Crystal, Symmetry, System, observed, Functional, Remark, Result
In, I4/mmm, "(101) surface, 13.5 Å film", In (I4/mmm): work function = 4.1 eV, DFT-PBEsol, -, work function 4.0 eV
hafnium(IV) oxide, -, "(100) slab, ca. 8 Å thick, outermost oxygen exchanged for selenium", -, DFT-PBEsol, -, electron affinity 4.9 eV
tin monocarbide, No. 58, "(001) face, 5.3 Å thick layer", -, DFT-PBE, doubtful: it includes the strain energy of another functional's geometry, surface energy 0.6 J/m2
NbWS2Se2, No. 8, -, -, optB88-vdW, -, calculated band gap 0.0 eV
nadorite (PbSbO2Cl), -, "(100) face, 5.7 Å thick layer", -, DFT-PBEsol, -, calculated band gap 2.0 eV
ordered Sn0.5Si0.5C, No. 156, "(11-20) face, 8.4 Å thick layer", -, DFT-PBE, -, mean distance to the nearest neighbour 1.953 Å; distance between the film's outermost nuclei 7.635 Å; shortest distance between two atoms 1.771 Å
TiCuAl, No. 156, "neutral Cu-on-Ti antisite defect, cell size N_atoms = 27", -, DFT-PBE, -, mean outward shift of the defect site's first shell of neighbours -0.015 Å; largest shift of a host atom 0.103 Å
Lu4AlGa3O12, No. 146, -, -, DFT-PBE, -, energy of formation -2.8 eV/atom
PtAg3Cu4, R3m, "(11-20) surface, 6.8 Å film", -, DFT-r2SCAN, -, density of states within about 0.2 eV of the Fermi level 0.292 states/eV per atom
BaCu2As2, -, "(101) slab, ca. 8 Å thick, in the ordered crystal's own setting, outermost As sites occupied by P", -, DFT (LDA), -, density of states within about 0.2 eV of the Fermi level 0.365 states/eV per atom
zinc-blende ZnS, F-43m, "(110) surface, 13.3 Å film", -, DFT-PBEsol, -, surface energy 0.5 J/m2
NiCoO2, No. 166, "(11-20) face, 7.0 Å thick layer", -, DFT-PBEsol, -, work function 4.6 eV
Al3PAs2, No. 119, "(100) face, 5.9 Å thick layer", -, DFT-HSE06, -, calculated band gap 0.9 eV
Zr3TiSe8, Pmm2, "sheet, 1 layer", -, DFT-r2SCAN, doubtful: it includes the strain energy of another functional's geometry, energy of formation -1.4 eV/atom
TaNbAsP, No. 44, "(010) face, 6.9 Å thick layer", -, DFT-PBE, -, mean distance to the nearest neighbour 2.520 Å; distance between the film's outermost nuclei 5.634 Å; shortest distance between two atoms 2.486 Å
Pd6GeSi2, No. 157, "neutral vacancy on the Si sublattice, 27-atom supercell, elemental reference states", -, LAK, doubtful: it includes the strain energy of another functional's geometry, defect formation energy 0.5 eV
WGe2, I4/mmm, "(101) surface, 9.3 Å film", -, optB86b-vdW, -, work function 4.9 eV
Ga3AlP3As, No. 160, "(11-20) face, 9.7 Å thick layer", -, DFT-PBE, -, ionization energy 5.2 eV
Ge3Sn2SiN8, No. 6, -, -, PW91, doubtful: it includes the strain energy of another functional's geometry, energy of mixing from Ge3Si3N8 and Ge3Sn3N8 in the P-6 structure 55.51 meV/atom
GaS, -, sheet, -, HSEsol, -, calculated band gap 3.3 eV
Pb3Se2Te, No. 11, -, -, DFT-HSE06, -, calculated smallest direct gap 0.863 eV
C54 TiSi2, Fddd, "Ga substituting for Si, 4.17% Ga", -, DFT-PBEsol, -, lattice constant a 4.770 Å; lattice constant b 8.193 Å; lattice constant c 8.525 Å; mean distance from the doped site to its 10 nearest neighbours 2.679 Å; change in volume per atom 0.662 %
hexagonal Gd2O3, P-3m1, "(0001) surface, 11.7 Å film", -, PET-OMat-S (machine-learned potential), -, surface energy 0.7 J/m2
In2GaSb3, No. 156, -, -, DFT-PBEsol, -, lowest optical phonon at the zone centre (negative if imaginary) 30.48 cm⁻¹